Computed values

| Compound | Case | Functional | Remark | Bond cleavage energy at 0 K [eV] |
|---|---|---|---|---|
| SiF(NH2) → SiF + NH2 (gas phase) | - | ωB97M-V//ωB97X-D3(BJ) | not checked against measurements | 4.70 |
| gas-phase dissociation SiH2(OSiMe3) → SiH(OSiMe3) + H | - | PBE0-D3(BJ)//ωB97X-D3(BJ) | not checked against measurements | 2.51 |
| Co(SiH3)(CO)3 → Co(CO)3 + SiH3 (gas phase) | - | PBE0-D3(BJ)//ωB97X-D3(BJ) | not checked against measurements; the double hybrid and the other functionals disagree | 1.96 |
| removal of one chlorine atom from an isolated IrF2Cl molecule to leave IrF2 | - | PBE0-D3(BJ)//ωB97X-D3(BJ) | not checked against measurements | 2.61 |
| MoCl(CO)2 → MoCl(CO) + CO (gas phase) | - | ωB97M-V//ωB97X-D3(BJ) | not checked against measurements; a ground state's spin is unsure | 1.16 |
| SnH2(CO) → SnH2 + CO (gas phase) | - | r²SCAN-D4//ωB97X-D3(BJ) | not checked against measurements | 0.62 |
| removal of one chlorine atom from an isolated IrCl(CO)2 molecule to leave Ir(CO)2 | - | r²SCAN-D4//ωB97X-D3(BJ) | not checked against measurements; includes a large, rough spin-orbit shift | 4.18 |
| removal of one hydrogen atom from an isolated IrHCl2 molecule to leave IrCl2 | - | PBE0-D3(BJ)//ωB97X-D3(BJ) | not checked against measurements | 2.70 |
| removal of one iodine atom from an isolated GaHI2 molecule to leave GaHI | - | PBE0-D3(BJ)//ωB97X-D3(BJ) | not checked against measurements | 3.03 |
| RhH(CO) → RhH + CO (gas phase) | - | B2GP-PLYP-D3(BJ)//ωB97X-D3(BJ) | not checked against measurements | 2.31 |
| removal of one iodine atom from an isolated PI3 molecule to leave PI2 | - | r²SCAN-D4//ωB97X-D3(BJ) | not checked against measurements | 1.80 |
| gas-phase dissociation MeCpH → C6H7 (SMILES [CH2]C1=CC=CC1) + H | parent molecule: 1-methylcyclopentadiene | CCSD(T)//ωB97X-D3(BJ) | not checked against measurements | 3.51 |
| removal of one fluorine atom from an isolated AlF3(C2H4) molecule to leave AlF2(C2H4) | - | PBE0-D3(BJ)//ωB97X-D3(BJ) | not checked against measurements | 5.92 |
| removal of one bromine atom from an isolated InHBr molecule to leave InH | - | B2GP-PLYP-D3(BJ)//ωB97X-D3(BJ) | not checked against measurements | 2.20 |
| the gas-phase dissociation SnMe3(acac) → SnMe3 + acac | acac: acetylacetonato | B2GP-PLYP-D3(BJ)//ωB97X-D3(BJ) | not checked against measurements | 3.39 |
| SiH(NiPr2) → SiH + NiPr2 (gas phase) | - | PBE0-D3(BJ)//ωB97X-D3(BJ) | not checked against measurements | 3.89 |